Simulation summary

crystal	system	functional	remark	result
SiH2I2/C49-TiSi2(021) (Si-terminated, a < c < b)	-	r²SCAN+rVV10//rev-vdW-DF2	the same calculation in rev-vdW-DF2 missed its lab check	adsorption energy E_ads (negative = bound) -0.49 eV; formation energy relative to HI(g), SiH4(g) and H2(g) -1.89 eV
Hf(OMe)4 adsorbed on β-Si3N4(0001) with 6.0 F and 6.0 NH per nm²	coverage 0.67 per nm², intact	ωB97M-V//r²SCAN+rVV10	not checked against measurements; counts from the monomer, though the vapour can be largely dimers; at best metastable, as a reacted form is lower in r2SCAN+rVV10	adsorption energy (negative if bound) -0.89 eV